Task: estimate the DFT (PBE) result for ScBiAl2O6 (R3) (+3% biaxial strain in the (0001) plane).
Answer: out-of-plane strain ε_⊥ for the (0001) orientation -1.643 %

Q: What does PBE+D3(BJ) give for W2Mo2S3Se5 (P3m1) ((0001) in-plane biaxial strain of -1.6%)?
A: The out-of-plane strain ε_⊥ for the (0001) orientation is 0.592 %.

Q: What does rev-vdW-DF2 give for PbSi4C2Ge3 (R3m) (-2.4% biaxial strain in the (0001) plane)?
A: The out-of-plane strain ε_⊥ for the (0001) orientation is 1.115 %.

Task: estimate the DFT (PBEsol) result for Li2AuP (P63/mmc) (+1.2% biaxial strain in the (0001) plane).
Answer: out-of-plane strain ε_⊥ for the (0001) orientation -0.393 %

Q: What does DFT (PBE) give for Hg2AsF (P-6m2) ((0001) in-plane biaxial strain of -0.75%)?
A: The out-of-plane strain ε_⊥ for the (0001) orientation is 0.336 %.

Q: What does DFT (PBE) give for ordered Mg0.5Zn0.5Se (P3m1) ((0001) in-plane biaxial strain of +1.6%)?
A: The out-of-plane strain ε_⊥ for the (0001) orientation is -1.149 %.

Task: estimate the DFT (PBE) result for ZrRuSi (P-62m) ((0001) in-plane biaxial strain of -1%).
Answer: out-of-plane strain ε_⊥ for the (0001) orientation 1.042 %

Task: estimate the DFT (PBEsol) result for Bi2RuFeO6 (R3) ((0001) in-plane biaxial strain of +2%).
Answer: out-of-plane strain ε_⊥ for the (0001) orientation -3.330 %

Task: estimate the PBE+D3(BJ) result for Bi5AsSe3Te3 (P3m1) ((0001) in-plane biaxial strain of +2%).
Answer: out-of-plane strain ε_⊥ for the (0001) orientation -2.266 %

Q: What does DFT (PBE) give for ZrSiC2 (P63mc) (+0.75% biaxial strain in the (0001) plane)?
A: The out-of-plane strain ε_⊥ for the (0001) orientation is -0.392 %.

Q: What does r2SCAN meta-GGA give for Nb5N6 (P63/mcm) ((0001) in-plane biaxial strain of -1.5%)?
A: The out-of-plane strain ε_⊥ for the (0001) orientation is 0.881 %.

Q: What does DFT (PBE) give for Hf2NbMoN4 (P3m1) (-1.6% biaxial strain in the (0001) plane)?
A: The out-of-plane strain ε_⊥ for the (0001) orientation is 0.927 %.

Q: What does DFT (PBE) give for GaBiO4 (P3121) ((0001) in-plane biaxial strain of +1.5%)?
A: The out-of-plane strain ε_⊥ for the (0001) orientation is -0.695 %.

Q: What does DFT (PBE) give for Zr3Mo3Bi2 (R32) ((0001) in-plane biaxial strain of -1%)?
A: The out-of-plane strain ε_⊥ for the (0001) orientation is 1.234 %.

Task: estimate the DFT (PBEsol) result for YCo5 (P6/mmm) ((0001) in-plane biaxial strain of +1.5%).
Answer: out-of-plane strain ε_⊥ for the (0001) orientation -1.226 %

Task: estimate the DFT (PBE) result for AuCuSn2 (P-3m1) (-1.6% biaxial strain in the (0001) plane).
Answer: out-of-plane strain ε_⊥ for the (0001) orientation 1.218 %